Computed values

When InGaSe₂Te (space group R3m) is calculated with vdW-DF-C09 (remark: doubtful: it includes the strain energy of another functional's geometry), the formation energy from the elements is -0.40 eV atom⁻¹.